Relaxed structures from a DFT study of Sc on Si's site next to vanadium (V, which isn't a vacancy) on Si's site in SiC (P63mc)

They can include metastable forms and reference structures, such as a clean host or a free molecule. Learned potentials proposed many of the starting structures, and made any amorphous part.

A periodic cell (C200ScSi198V, charge +1, net moment 1 μB), relaxed in HSEsol:
400
Lattice="15.3109 0 0 -7.6554 13.2596 0 0 0 20.0429" pbc="T T T"
Si 0 0 -0.002
Si 6.124 0 -0.002
Si -1.532 2.653 -0.001
Si 1.531 2.652 -0.001
Si 4.592 2.652 -0.001
Si 7.656 2.653 -0.002
Si 10.717 2.653 -0.002
Si -3.063 5.304 -0.002
Si -0.001 5.304 -0.002
Si -1.531 7.955 -0.002
Si -3.063 10.608 -0.002
C 0 0 1.88
C 3.062 0 1.879
C 6.124 -0.001 1.88
C 9.187 0.001 1.877
C 12.248 0.001 1.876
C -1.532 2.653 1.878
C 1.532 2.652 1.88
C 4.592 2.652 1.881
C 7.656 2.653 1.878
C 10.717 2.653 1.878
C -3.063 5.304 1.879
C -0.001 5.304 1.877
C 3.062 5.306 1.875
C 6.125 5.305 1.877
C 9.186 5.304 1.878
C -4.594 7.955 1.878
C -1.531 7.955 1.877
C 1.531 7.956 1.877
C 4.593 7.956 1.877
C 7.655 7.955 1.876
C -6.125 10.609 1.88
C -3.062 10.609 1.88
C 0.001 10.607 1.875
C 3.061 10.608 1.877
C 6.122 10.608 1.874
Si -0.002 1.77 2.501
Si 3.061 1.766 2.504
Si 6.126 1.769 2.499
Si 9.187 1.768 2.502
Si 12.248 1.768 2.503
Si -1.532 4.42 2.503
Si 1.531 4.423 2.5
Si 4.592 4.423 2.497
Si 7.655 4.421 2.502
Si 10.717 4.42 2.503
Si -3.062 7.071 2.502
Si 0 7.072 2.502
Si 3.062 7.073 2.501
Si 6.123 7.073 2.5
Si 9.186 7.072 2.501
Si -4.594 9.722 2.499
Si -1.529 9.722 2.499
Si 1.531 9.723 2.501
Si 4.591 9.724 2.5
Si 7.651 9.723 2.496
Si -6.123 12.378 2.504
Si -3.065 12.377 2.503
Si 0.003 12.374 2.497
Si 3.062 12.375 2.501
Si 6.122 12.375 2.498
C -0.001 1.771 4.386
C 3.061 1.765 4.399
C 6.125 1.769 4.386
C 9.187 1.768 4.389
C 12.248 1.768 4.39
C -1.531 4.421 4.39
C 1.531 4.425 4.384
C 4.592 4.427 4.382
C 7.655 4.421 4.389
C 10.717 4.42 4.39
C -3.062 7.072 4.389
C 0.001 7.072 4.387
C 3.062 7.074 4.388
C 6.122 7.073 4.386
C 9.186 7.072 4.389
C -4.594 9.722 4.386
C -1.528 9.722 4.384
C 1.531 9.723 4.388
C 4.59 9.723 4.387
C 7.648 9.722 4.38
C -6.122 12.379 4.399
C -3.065 12.376 4.397
C 0.005 12.372 4.382
C 3.062 12.375 4.387
C 6.12 12.374 4.383
Si 3.063 0.001 5.023
Si 9.189 -0.001 5.002
Si 12.246 0 5.004
Si 15.302 0.003 4.994
Si -1.533 2.654 5.007
Si 1.527 2.661 4.999
Si 4.595 2.662 4.988
Si 7.657 2.653 5.003
Si 10.718 2.652 5.007
Si -3.062 5.304 5.007
Si 0 5.306 5.005
Si 3.061 5.308 5.004
Si 6.124 5.307 5.002
Si 9.186 5.304 5.006
Si -4.592 7.954 5.002
Si -1.529 7.953 5.004
Si 1.531 7.956 5.005
Si 4.591 7.956 5.005
Si 7.652 7.955 5
Si -3.057 10.601 4.993
Si 0.002 10.605 5.003
Si 3.06 10.608 5.005
Si 6.118 10.607 4.999
Si 9.178 10.602 4.984
Si -1.521 13.256 4.987
C 12.245 -0.001 6.885
C 15.296 0.001 6.868
C -1.532 2.654 6.889
C 1.528 2.669 6.872
C 4.596 2.676 6.866
C 7.656 2.653 6.887
C 10.717 2.652 6.888
C -3.062 5.305 6.888
C 0 5.308 6.885
C 3.062 5.308 6.886
C 6.124 5.31 6.884
C 9.186 5.305 6.889
C -4.591 7.955 6.888
C -1.527 7.953 6.884
C 1.531 7.956 6.887
C 4.591 7.957 6.887
C 7.65 7.955 6.884
C -3.052 10.595 6.874
C 0 10.605 6.887
C 3.06 10.607 6.887
C 6.116 10.606 6.883
C 9.166 10.598 6.864
C -1.509 13.25 6.866
C 1.535 13.257 6.883
C 3.063 -0.001 6.963
Si 4.648 0.916 7.449
Si 1.478 0.919 7.509
Si 7.67 0.885 7.505
Si 10.717 0.885 7.512
Si 13.767 0.887 7.515
Si -0.005 3.546 7.516
Si 3.058 3.543 7.507
Si 6.131 3.548 7.505
Si 9.189 3.538 7.514
Si 12.247 3.537 7.515
Si -1.53 6.187 7.514
Si 1.529 6.19 7.514
Si 4.591 6.191 7.513
Si 7.655 6.188 7.511
Si 10.719 6.184 7.514
Si -3.053 8.827 7.512
Si 0.002 8.836 7.513
Si 3.06 8.84 7.513
Si 6.119 8.839 7.511
Si 9.183 8.827 7.493
Si -4.599 11.434 7.469
Si -1.528 11.486 7.505
Si 1.531 11.49 7.512
Si 4.586 11.493 7.512
Si 7.639 11.5 7.483
C 1.349 0.989 9.339
C 4.897 1.057 9.297
C -4.596 11.221 9.322
C 7.691 0.891 9.394
C 10.71 0.887 9.398
C 13.732 0.891 9.401
C 3.056 3.537 9.398
C 9.189 3.54 9.4
C 12.242 3.538 9.4
C -0.02 3.57 9.402
C 6.148 3.565 9.394
C -1.532 6.185 9.4
C 1.529 6.191 9.401
C 4.589 6.19 9.401
C 7.654 6.186 9.399
C 10.72 6.178 9.401
C -3.037 8.802 9.399
C 0.002 8.836 9.401
C 3.059 8.839 9.401
C 6.115 8.837 9.4
C 9.178 8.77 9.386
C -1.535 11.488 9.399
C 1.529 11.49 9.4
C 4.582 11.491 9.4
C 7.608 11.522 9.37
Sc 3.107 0.018 9.863
Si 12.229 0 10.026
Si 15.268 0.037 10.026
Si 1.496 2.681 10.025
Si 4.608 2.731 10.048
Si 7.666 2.659 10.025
Si 10.717 2.653 10.022
Si 13.771 2.661 10.022
Si -3.058 5.3 10.023
Si -0.006 5.317 10.026
Si 3.056 5.312 10.024
Si 6.122 5.325 10.029
Si 9.187 5.303 10.023
Si -4.571 7.936 10.027
Si -1.514 7.936 10.027
Si 7.626 7.941 10.034
Si 1.533 7.955 10.023
Si 4.582 7.955 10.024
Si -3.026 10.542 10.044
Si 0.008 10.597 10.026
Si 3.057 10.602 10.024
Si 6.098 10.597 10.028
V 9.157 10.581 9.998
Si 1.549 13.251 10.029
Si -1.455 13.238 10.051
C 15.304 0.003 11.902
C 1.528 2.657 11.904
C 4.594 2.659 11.91
C 7.655 2.652 11.9
C 10.716 2.651 11.9
C 13.777 2.654 11.901
C -3.062 5.302 11.901
C -0.001 5.307 11.904
C 3.061 5.305 11.902
C 6.122 5.306 11.904
C 9.186 5.304 11.9
C -4.59 7.951 11.901
C -1.527 7.953 11.905
C 1.531 7.956 11.902
C 4.591 7.956 11.902
C 7.649 7.951 11.905
C -6.119 10.602 11.914
C -3.053 10.603 11.909
C 0.002 10.606 11.903
C 3.06 10.607 11.902
C 6.12 10.608 11.901
C -1.524 13.257 11.911
C 1.532 13.257 11.904
C 4.588 13.258 11.903
C 3.071 0.006 11.998
Si -0.003 1.774 12.533
Si 3.057 1.766 12.544
Si 6.127 1.771 12.535
Si 9.188 1.768 12.531
Si 12.248 1.769 12.53
Si -1.53 4.42 12.531
Si 1.528 4.422 12.534
Si 4.59 4.427 12.54
Si 7.655 4.421 12.531
Si 10.718 4.419 12.529
Si -3.056 7.066 12.533
Si 0.002 7.07 12.535
Si 3.06 7.072 12.532
Si 6.117 7.07 12.538
Si 9.187 7.068 12.531
Si -4.573 9.712 12.534
Si -1.522 9.717 12.54
Si 1.533 9.721 12.533
Si 4.587 9.722 12.533
Si 7.637 9.713 12.532
Si -6.116 12.404 12.533
Si -3.067 12.379 12.547
Si 0.007 12.371 12.541
Si 3.062 12.374 12.535
Si 6.12 12.379 12.533
C 0 1.769 14.416
C 3.062 1.782 14.429
C 6.123 1.767 14.416
C 9.186 1.768 14.414
C 12.248 1.768 14.413
C -1.531 4.42 14.414
C 1.53 4.423 14.417
C 4.593 4.423 14.419
C 7.655 4.42 14.414
C 10.717 4.42 14.413
C -3.061 7.071 14.415
C 0.001 7.072 14.417
C 3.062 7.072 14.415
C 6.123 7.072 14.417
C 9.187 7.072 14.413
C -4.591 9.723 14.415
C -1.528 9.721 14.419
C 1.531 9.723 14.415
C 4.592 9.723 14.415
C 7.654 9.722 14.412
C -6.135 12.371 14.421
C -3.051 12.369 14.429
C 0.003 12.374 14.419
C 3.062 12.375 14.416
C 6.121 12.375 14.414
Si 3.063 0.002 15.026
Si 9.188 0.001 15.037
Si 12.247 0.001 15.035
Si 15.307 0 15.038
Si -1.531 2.652 15.035
Si 1.53 2.656 15.04
Si 4.592 2.655 15.041
Si 7.655 2.652 15.035
Si 10.717 2.652 15.034
Si -3.062 5.302 15.035
Si -0.001 5.304 15.036
Si 3.06 5.305 15.037
Si 6.124 5.304 15.037
Si 9.187 5.303 15.034
Si -4.592 7.954 15.035
Si -1.53 7.953 15.038
Si 1.531 7.955 15.036
Si 4.591 7.956 15.036
Si 7.655 7.954 15.035
Si -6.126 10.608 15.035
Si -3.057 10.606 15.042
Si 0.002 10.606 15.039
Si 3.061 10.608 15.036
Si 6.122 10.609 15.035
Si -1.528 13.258 15.042
C -0.002 0.001 16.915
C 3.061 0 16.91
C 6.126 0.001 16.917
C 9.187 0.001 16.914
C 12.248 0.001 16.912
C -1.532 2.652 16.913
C 1.529 2.653 16.917
C 4.595 2.653 16.917
C 7.655 2.652 16.913
C 10.717 2.652 16.911
C -3.063 5.304 16.912
C -0.001 5.304 16.914
C 3.062 5.304 16.914
C 6.125 5.304 16.914
C 9.186 5.304 16.911
C -4.593 7.956 16.913
C -1.532 7.955 16.914
C 1.531 7.956 16.913
C 4.593 7.956 16.913
C 7.656 7.956 16.912
C -6.124 10.606 16.912
C -3.062 10.605 16.917
C 0 10.607 16.915
C 3.062 10.608 16.913
C 6.125 10.608 16.911
Si 1.531 0.884 17.539
Si 4.592 0.884 17.539
Si 7.656 0.885 17.541
Si 10.718 0.885 17.539
Si 13.779 0.885 17.54
Si -0.001 3.536 17.541
Si 3.061 3.536 17.541
Si 6.125 3.536 17.541
Si 9.187 3.536 17.538
Si 12.248 3.536 17.539
Si -1.532 6.187 17.54
Si 1.53 6.188 17.54
Si 4.593 6.188 17.539
Si 7.656 6.188 17.538
Si 10.717 6.187 17.539
Si -3.062 8.838 17.541
Si 0 8.839 17.54
Si 3.062 8.84 17.539
Si 6.124 8.84 17.538
Si 9.187 8.84 17.539
Si -4.594 11.493 17.538
Si -1.531 11.492 17.541
Si 1.531 11.492 17.54
Si 4.593 11.492 17.538
Si 7.656 11.492 17.538
C 1.531 0.884 19.424
C 4.593 0.884 19.425
C 7.655 0.885 19.426
C 10.717 0.885 19.423
C 13.779 0.884 19.425
C -0.001 3.536 19.426
C 3.062 3.536 19.425
C 6.124 3.536 19.426
C 9.186 3.536 19.423
C 12.248 3.536 19.423
C -1.532 6.187 19.424
C 1.53 6.188 19.423
C 4.593 6.188 19.423
C 7.656 6.188 19.422
C 10.717 6.188 19.423
C -3.063 8.839 19.425
C -0.001 8.839 19.424
C 3.062 8.84 19.423
C 6.124 8.84 19.422
C 9.186 8.84 19.424
C -4.594 11.492 19.424
C -1.531 11.492 19.425
C 1.531 11.492 19.423
C 4.593 11.492 19.422
C 7.655 11.492 19.423
Si 3.062 0 20.041
Si 9.187 0.001 20.04
Si 12.248 0.001 20.04
Si 3.062 5.305 20.04
Si 6.125 5.305 20.04
Si 9.186 5.304 20.041
Si -4.594 7.955 20.041
Si 1.531 7.956 20.041
Si 4.593 7.956 20.04
Si 7.655 7.955 20.039
Si -6.125 10.609 20.041
Si 0 10.607 20.039
Si 3.062 10.608 20.04
Si 6.123 10.608 20.038

A periodic cell (C200ScSi198V), relaxed in HSEsol:
400
Lattice="15.3109 0 0 -7.6554 13.2596 0 0 0 20.0429" pbc="T T T"
Si 6.123 0 -0.001
Si 7.655 2.653 -0.001
Si 9.186 5.304 -0.001
Si -4.594 7.955 -0.001
Si -3.063 10.609 -0.001
C -0.001 0 1.879
C 3.061 0.001 1.879
C 6.123 0 1.88
C 9.186 0.001 1.877
C 12.246 0.001 1.876
C 1.531 2.653 1.879
C 4.592 2.653 1.879
C 7.655 2.653 1.879
C 10.716 2.653 1.879
C 13.776 2.654 1.876
C -3.064 5.305 1.879
C -0.002 5.306 1.876
C 3.062 5.306 1.874
C 6.124 5.305 1.877
C 9.186 5.304 1.879
C -4.594 7.956 1.879
C -1.532 7.956 1.877
C 1.53 7.956 1.876
C 4.593 7.956 1.876
C 7.655 7.955 1.877
C -6.125 10.608 1.879
C -3.063 10.609 1.88
C 0 10.608 1.875
C 3.061 10.608 1.876
C 6.122 10.607 1.874
Si -0.005 1.771 2.495
Si 3.063 1.767 2.503
Si 6.125 1.769 2.504
Si 9.185 1.768 2.505
Si 12.246 1.769 2.503
Si -1.533 4.422 2.503
Si 1.53 4.425 2.495
Si 4.593 4.423 2.5
Si 7.655 4.421 2.505
Si 10.716 4.421 2.505
Si -3.063 7.073 2.505
Si -0.001 7.074 2.502
Si 3.061 7.074 2.502
Si 6.123 7.072 2.503
Si 9.186 7.072 2.505
Si -4.594 9.723 2.504
Si -1.53 9.724 2.501
Si 1.53 9.724 2.503
Si 4.591 9.724 2.502
Si 7.653 9.723 2.5
Si -6.123 12.376 2.503
Si -3.065 12.377 2.507
Si 0.001 12.375 2.501
Si 3.06 12.375 2.502
Si 6.119 12.374 2.495
C -0.006 1.771 4.382
C 3.061 1.767 4.395
C 6.124 1.769 4.388
C 9.185 1.768 4.39
C 12.247 1.769 4.39
C -1.533 4.421 4.39
C 1.53 4.429 4.38
C 4.592 4.425 4.383
C 7.654 4.42 4.391
C 10.716 4.421 4.391
C -3.063 7.073 4.39
C 0 7.074 4.387
C 3.061 7.074 4.387
C 6.123 7.073 4.387
C 9.186 7.073 4.391
C -4.594 9.724 4.388
C -1.528 9.723 4.383
C 1.531 9.724 4.388
C 4.591 9.724 4.387
C 7.651 9.722 4.383
C -6.124 12.377 4.395
C -3.066 12.378 4.398
C 0.002 12.373 4.383
C 3.06 12.375 4.387
C 6.116 12.372 4.38
Si 3.06 0.001 5.026
Si 6.132 -0.001 5.003
Si 9.185 -0.001 5.007
Si 12.242 0 5.006
Si 1.528 2.662 4.973
Si 4.597 2.66 5.002
Si 7.654 2.652 5.011
Si 10.714 2.653 5.01
Si 13.773 2.656 5.008
Si -3.065 5.306 5.01
Si -0.003 5.31 5.006
Si 3.064 5.309 5.005
Si 6.124 5.306 5.007
Si 9.185 5.305 5.011
Si -4.594 7.956 5.011
Si -1.531 7.957 5.007
Si 1.531 7.957 5.008
Si 4.592 7.956 5.007
Si 7.653 7.955 5.007
Si -3.057 10.602 5.003
Si 0.001 10.607 5.008
Si 3.061 10.607 5.008
Si 6.121 10.604 5.005
Si 9.181 10.601 5.002
Si 7.645 13.258 4.973
C 12.236 -0.001 6.885
C 1.523 2.722 6.86
C 4.599 2.667 6.872
C 7.655 2.652 6.891
C 10.714 2.653 6.89
C 13.771 2.657 6.891
C -3.065 5.307 6.89
C -0.005 5.315 6.885
C 3.065 5.313 6.886
C 6.125 5.309 6.886
C 9.185 5.305 6.89
C -4.593 7.956 6.891
C -1.528 7.956 6.885
C 1.532 7.957 6.887
C 4.591 7.957 6.886
C 7.652 7.953 6.886
C -3.046 10.593 6.871
C 0.003 10.606 6.887
C 3.062 10.607 6.887
C 6.118 10.601 6.886
C 9.176 10.595 6.872
C 7.59 13.232 6.86
C -1.51 13.253 6.871
C 1.533 13.257 6.885
C -4.562 13.242 6.953
V 1.468 0.92 7.458
Si 4.658 0.914 7.523
Si 7.665 0.883 7.522
Si 10.709 0.885 7.518
Si 13.745 0.895 7.528
Si 6.131 3.545 7.52
Si 9.184 3.538 7.519
Si 12.237 3.542 7.518
Si -0.027 3.561 7.528
Si 3.085 3.551 7.518
Si -1.536 6.195 7.518
Si 1.53 6.193 7.517
Si 4.598 6.193 7.517
Si 7.654 6.188 7.517
Si 10.715 6.189 7.519
Si -3.056 8.832 7.522
Si 0.001 8.84 7.517
Si 3.061 8.84 7.516
Si 6.122 8.834 7.517
Si 9.182 8.829 7.52
Si -4.587 11.42 7.523
Si -1.528 11.49 7.514
Si 1.531 11.491 7.517
Si 4.589 11.49 7.517
Si 7.653 11.465 7.518
C 1.277 1.031 9.247
C 4.793 0.99 9.336
C -4.585 11.266 9.336
C 7.699 0.882 9.405
C 10.716 0.886 9.401
C 13.728 0.887 9.405
C 3.068 3.539 9.398
C 9.189 3.539 9.402
C 12.242 3.54 9.402
C -0.029 3.579 9.405
C 6.144 3.573 9.403
C -1.534 6.189 9.401
C 1.532 6.19 9.403
C 4.595 6.192 9.401
C 7.656 6.188 9.401
C 10.716 6.184 9.402
C -3.039 8.803 9.404
C 0.004 8.837 9.402
C 3.063 8.839 9.401
C 6.122 8.836 9.401
C 9.165 8.804 9.403
C -1.527 11.489 9.399
C 1.536 11.489 9.402
C 4.592 11.49 9.403
C 7.656 11.485 9.398
Sc 3.042 0.012 9.906
Si 6.165 0.009 10.019
Si 1.503 2.721 10.009
Si 4.631 2.671 10.021
Si 7.661 2.653 10.02
Si 10.714 2.653 10.022
Si 13.765 2.66 10.026
Si -3.065 5.307 10.022
Si -0.01 5.328 10.029
Si 3.066 5.312 10.024
Si 6.132 5.317 10.025
Si 9.186 5.304 10.022
Si -1.522 7.945 10.026
Si 7.648 7.942 10.025
Si -4.592 7.951 10.02
Si 1.533 7.958 10.023
Si 4.591 7.957 10.023
Si -3.05 10.568 10.019
Si 0.002 10.607 10.021
Si 3.061 10.605 10.023
Si 6.12 10.601 10.024
Si 9.189 10.566 10.021
Si 7.582 13.249 10.009
Si 1.545 13.257 10.026
Si 4.567 13.256 10.029
C 0.001 0 11.887
C -1.533 2.653 11.901
C 1.531 2.651 11.887
C 4.596 2.656 11.903
C 7.656 2.652 11.901
C 10.717 2.652 11.901
C -3.062 5.305 11.901
C 0 5.309 11.905
C 3.063 5.305 11.902
C 6.125 5.308 11.904
C 9.186 5.304 11.901
C -4.593 7.955 11.901
C -1.527 7.954 11.905
C 1.532 7.956 11.902
C 4.593 7.956 11.902
C 7.652 7.953 11.904
C -3.058 10.604 11.903
C 0.002 10.607 11.902
C 3.063 10.607 11.902
C 6.124 10.606 11.902
C 9.185 10.604 11.903
C -1.526 13.258 11.903
C 1.535 13.257 11.905
C 4.589 13.257 11.905
C 3.06 0.001 12.04
Si 0.001 1.768 12.522
Si 3.067 1.761 12.542
Si 6.124 1.765 12.528
Si 9.185 1.767 12.528
Si 12.246 1.767 12.529
Si -1.532 4.422 12.529
Si 1.531 4.422 12.527
Si 4.596 4.419 12.53
Si 7.655 4.42 12.528
Si 10.717 4.42 12.527
Si -3.062 7.074 12.528
Si 0.001 7.075 12.534
Si 3.063 7.073 12.529
Si 6.124 7.072 12.533
Si 9.187 7.072 12.528
Si -4.591 9.726 12.528
Si -1.531 9.724 12.53
Si 1.531 9.724 12.529
Si 4.593 9.723 12.529
Si 7.658 9.722 12.53
Si -6.116 12.376 12.542
Si -3.066 12.378 12.541
Si 0 12.376 12.53
Si 3.061 12.373 12.534
Si 6.123 12.375 12.527
C 0.002 1.767 14.41
C 3.062 1.786 14.431
C 6.123 1.767 14.416
C 9.186 1.768 14.414
C 12.248 1.768 14.413
C -1.531 4.42 14.413
C 1.53 4.421 14.412
C 4.595 4.423 14.415
C 7.655 4.42 14.414
C 10.717 4.42 14.413
C -3.062 7.072 14.414
C 0.001 7.072 14.417
C 3.062 7.072 14.414
C 6.124 7.072 14.417
C 9.187 7.072 14.414
C -4.593 9.725 14.416
C -1.529 9.721 14.416
C 1.532 9.723 14.414
C 4.593 9.724 14.414
C 7.654 9.721 14.415
C -6.14 12.367 14.431
C -3.048 12.368 14.431
C 0.003 12.375 14.416
C 3.062 12.375 14.417
C 6.123 12.376 14.412
Si 3.062 0 15.018
Si 9.186 0 15.033
Si 12.248 0 15.032
Si -1.53 2.651 15.03
Si 1.532 2.655 15.037
Si 4.594 2.656 15.038
Si 7.654 2.651 15.032
Si 10.717 2.652 15.031
Si -3.063 5.305 15.031
Si 0 5.304 15.032
Si 3.063 5.304 15.031
Si 6.125 5.304 15.033
Si 9.186 5.304 15.031
Si -4.593 7.958 15.032
Si -1.531 7.956 15.033
Si 1.532 7.956 15.033
Si 4.593 7.956 15.033
Si 7.655 7.955 15.033
Si -3.059 10.607 15.038
Si 0 10.608 15.033
Si 3.062 10.607 15.033
Si 6.125 10.607 15.031
Si 9.184 10.606 15.038
Si -1.528 13.257 15.038
Si 7.653 13.258 15.037
C 3.062 0 16.908
C 6.127 0.001 16.918
C 9.186 0.001 16.913
C 12.249 0.001 16.912
C 15.308 0.002 16.916
C -1.532 2.652 16.911
C 1.528 2.654 16.916
C 4.595 2.654 16.917
C 7.656 2.652 16.913
C 10.717 2.652 16.911
C -3.063 5.304 16.911
C -0.001 5.304 16.912
C 3.061 5.304 16.911
C 6.125 5.304 16.913
C 9.186 5.304 16.911
C -4.593 7.955 16.913
C -1.532 7.956 16.913
C 1.531 7.956 16.912
C 4.593 7.956 16.912
C 7.656 7.956 16.913
C -3.062 10.605 16.918
C 0 10.608 16.913
C 3.062 10.608 16.912
C 6.124 10.608 16.911
C 9.186 10.605 16.917
Si 1.532 0.884 17.536
Si 4.592 0.883 17.537
Si 7.655 0.885 17.54
Si 10.717 0.885 17.537
Si 13.779 0.885 17.539
Si -0.001 3.536 17.539
Si 3.062 3.536 17.538
Si 6.125 3.536 17.54
Si 9.186 3.536 17.537
Si 12.248 3.536 17.536
Si -1.532 6.188 17.537
Si 1.53 6.188 17.536
Si 4.593 6.188 17.536
Si 7.655 6.188 17.537
Si 10.717 6.188 17.537
Si -3.063 8.839 17.54
Si -0.001 8.84 17.537
Si 3.062 8.84 17.537
Si 6.125 8.84 17.536
Si 9.187 8.839 17.54
Si -4.593 11.493 17.537
Si -1.532 11.492 17.539
Si 1.531 11.492 17.537
Si 4.593 11.492 17.536
Si 7.656 11.492 17.538
C 1.531 0.884 19.423
C 4.592 0.884 19.424
C 7.655 0.885 19.426
C 10.717 0.885 19.422
C 13.778 0.885 19.424
C -0.002 3.537 19.424
C 3.062 3.537 19.423
C 6.125 3.537 19.425
C 9.186 3.537 19.423
C 12.247 3.537 19.422
C -1.533 6.188 19.422
C 1.53 6.188 19.422
C 4.593 6.188 19.422
C 7.655 6.188 19.423
C 10.717 6.188 19.423
C -3.063 8.84 19.426
C -0.001 8.84 19.422
C 3.062 8.84 19.422
C 6.124 8.84 19.422
C 9.186 8.839 19.425
C -4.594 11.492 19.424
C -1.531 11.492 19.425
C 1.531 11.493 19.422
C 4.592 11.493 19.422
C 7.655 11.492 19.423
Si -0.001 0 20.039
Si 3.062 0 20.04
Si 9.186 0.001 20.04
Si 12.247 0.001 20.039
Si 1.531 2.652 20.039
Si 4.593 2.652 20.04
Si 10.716 2.653 20.041
Si 13.777 2.653 20.039
Si -3.063 5.304 20.041
Si -0.002 5.305 20.039
Si 3.062 5.305 20.038
Si 6.125 5.304 20.04
Si -1.532 7.956 20.04
Si 1.53 7.956 20.04
Si 4.593 7.956 20.039
Si 7.655 7.955 20.04
Si -6.125 10.608 20.04
Si 0 10.608 20.039
Si 3.061 10.608 20.04
Si 6.123 10.607 20.038
